Rb3Y3ZrTe8 (R-3m, no. 166) by r2SCAN+rVV10 -> E_f -1.51 eV/atom
La3SbTe2 (P-3m1, no. 164) by r2SCAN+rVV10 -> E_f -1.76 eV/atom
BaRhAl4 (Pmma, no. 51) by r2SCAN meta-GGA -> E_f -0.58 eV/atom
YFeRuP2 (I-4m2, no. 119) by r2SCAN meta-GGA -> E_f -0.97 eV/atom
CaLaRu2Ge2 (P4mm, no. 99) by r2SCAN meta-GGA -> E_f -0.68 eV/atom
NaBaBiHfO6 (F-43m, no. 216) by r2SCAN meta-GGA -> E_f -2.42 eV/atom
CoRu5Ga6 (Immm, no. 71) by r2SCAN meta-GGA -> E_f -0.30 eV/atom
Ti5NbFe6 (Immm, no. 71) by r2SCAN meta-GGA -> E_f -0.17 eV/atom
Rb2F13 (P-1, no. 2) by r2SCAN meta-GGA -> E_f -0.83 eV/atom
SrNi2GeN (Cmcm, no. 63) by r2SCAN meta-GGA -> E_f -0.44 eV/atom
SrIr2In9 (P6/mmm, no. 191) by r2SCAN meta-GGA -> E_f -0.34 eV/atom
Rb3Cu3As2 (R-3m, no. 166) by r2SCAN+rVV10 -> E_f -0.35 eV/atom
Y2FeCo2 (Immm) by r2SCAN meta-GGA -> E_f -0.08 eV/atom
Y4ScRh5 (P4/mmm) by r2SCAN meta-GGA -> E_f -0.90 eV/atom
Cs2Sc2HfS6 (C2/m) by r2SCAN+rVV10 -> E_f -2.01 eV/atom
CaInPuCl6 (P-31c, no. 163) by r2SCAN+rVV10 -> E_f -2.22 eV/atom
Ca2MnTaO6 (P2_1/c, no. 14) by r2SCAN+U -> E_f -3.09 eV/atom
RbMnZnH6 (P-6m2, no. 187) by r2SCAN meta-GGA -> E_f -0.09 eV/atom
La2Pd2Zn (P4/mbm, no. 127) by r2SCAN meta-GGA -> E_f -0.73 eV/atom
Sc4ZnSnO (Cmcm, no. 63) by r2SCAN meta-GGA -> E_f -1.25 eV/atom
Mn6NiGaN2 (Fm-3m, no. 225) by r2SCAN meta-GGA -> E_f -0.39 eV/atom
Hf3Zr2Mn (Cmmm, no. 65) by r2SCAN meta-GGA -> E_f 0.03 eV/atom
EuGe (Cmcm, no. 63) by r2SCAN meta-GGA -> E_f -0.81 eV/atom
Ho3YN4 (Pm-3m) by r2SCAN meta-GGA -> E_f -2.02 eV/atom
GdLuSb2 (R-3m, no. 166) by r2SCAN+rVV10 -> E_f -1.28 eV/atom
C5H12ClNO2 (P2_1, no. 4) by r2SCAN+rVV10 -> E_f -0.47 eV/atom
MnFe3 (P6_3/mmc, no. 194) by r2SCAN meta-GGA -> E_f 0.16 eV/atom
LiBaYTe3 (Cmcm) by r2SCAN+rVV10 -> E_f -1.75 eV/atom
Ca8Mn6Ti2O23 (Pmm2, no. 25) by r2SCAN+U -> E_f -2.74 eV/atom
CsBe2PH2 (Cmcm, no. 63) by r2SCAN meta-GGA -> E_f -0.45 eV/atom
KCaErCl6 (P-31c) by r2SCAN+rVV10 -> E_f -2.66 eV/atom
TiPd3In2 (P4/mmm) by r2SCAN meta-GGA -> E_f -0.59 eV/atom